Calculated properties

formula, symmetry, functional, result
Ca2PtSnO6, P21/c, r2SCAN meta-GGA, hole mass (along b) 1.7 m_e; hole mass (at 11° from a) 1.8 m_e; hole mass (at 11° from the normal to the ab plane) 2.1 m_e
Mo1 O6 Sn2, #150, r2SCAN+U, hole mass (in the ab plane) 8.6 m_e; hole mass (along c) 24 m_e
Mn2 S4 Zr1, #91, r2SCAN meta-GGA, hole mass (in the ab plane) 0.82 m_e; hole mass (along c) 3.5 m_e
C11H8N2, #9, r2SCAN+rVV10, hole mass (along b) 2.4 m_e; hole mass (along c) 11 m_e
O6 Th1 V2, #12, r2SCAN+U, hole mass (at 14° from [10−1]) 1.6 m_e; hole mass (at 13° from [101]) 3.0 m_e; hole mass (along b) 4.4 m_e
Ag1 Au1 S4, #13, r2SCAN meta-GGA, hole mass (at 8° from a) 0.47 m_e; hole mass (at 8° from the normal to the ab plane) 0.55 m_e; hole mass (along b) 1.1 m_e
Ba1 Li1 Pu1 S3, #63, r2SCAN meta-GGA, hole mass (along a) 0.57 m_e; hole mass (along b) 3.5 m_e
rubidium hexafluorobismuthate, #132, r2SCAN meta-GGA, hole mass (in the ab plane) 44 m_e; hole mass (along c) 8.8 m_e
Ba(OH)Br·4H2O, #2, r2SCAN+rVV10, hole mass (at 6° from the normal to the ab plane) 2.8 m_e; hole mass (at 7° from a) 22 m_e
GaAlTeO6, P42nm, r2SCAN meta-GGA, hole mass (in the ab plane) 1.3 m_e; hole mass (along c) 1.9 m_e
thallium bismuth sulfide, #166, r2SCAN+rVV10, hole mass (in the ab plane) 0.22 m_e; hole mass (along c) 0.33 m_e
As1 Cs1 K2 S4, #121, r2SCAN+rVV10, hole mass (in the ab plane) 5.6 m_e; hole mass (along c) 5.0 m_e
Al2 Ni1 Se4, #166, r2SCAN+rVV10, hole mass (in the ab plane) 2.3 m_e; hole mass (along c) 12 m_e
Cu1 Li1 O6 P2, #15, r2SCAN meta-GGA, hole mass (along c) 4.1 m_e; hole mass (along b) 5.7 m_e; hole mass (normal to the bc plane) 6.0 m_e
Br5 Cl1 Os1 Rb2, #107, r2SCAN+rVV10, hole mass (in the ab plane) 1.4 m_e
H3 Li3 N2, #6, r2SCAN meta-GGA, hole mass (along b) 0.77 m_e; hole mass (along a) 5.5 m_e